## α-ThSi2-type SrSi₂
r2SCAN, for the best-conducting or the mean polarisation results
energy of the lowest-lying plasmon mode for the most conducting or the mean polarization: 13.89 eV

## Cs₂Ag₃Br₇ (Pm)
r2SCAN+rVV10 results
calculated density: 4.90 g/cm³
decomposition energy (negative if stable): 113 meV atom⁻¹
cohesive energy of the solid: 2.66 eV atom⁻¹

## Sr3Pb5TeBr14 (P21/m)
HSE06+D3 results
magnetic moment: 0.00 Bohr magnetons per atom

## Ta₂Ni₂Ru (I4/mmm)
r²SCAN results
root-mean-square band velocity at E_F: 2.73 10⁵ m/s

## Mg₅Zn₃Ta₄O₁₈ (P3)
r2SCAN+rVV10 results
formation energy: -2.85 eV atom⁻¹

## rhombohedral K₂Sn₂O₃
r2SCAN, of the electrons alone, at long wavelengths results
index of refraction: 2.151
birefringence Δn: 0.206

## KTlPb (Imma)
r2SCAN+rVV10 results
formation energy: -0.17 eV atom⁻¹

## K₃RhH₆F₁₂ (R3̄)
r2SCAN with spin-orbit coupling results
Δ_SO (r2SCAN+SOC): 0.237 eV
r²SCAN spin-splitting energy ΔE at the VBM: 0.000 meV
Rashba spin-orbit coupling strength at the top of the valence band in r2SCAN: 0.00 eV Å
r2SCAN spin splitting at the conduction band minimum: 0.000 meV
r2SCAN Rashba coefficient α_R at the CBM: 0.00 eV Å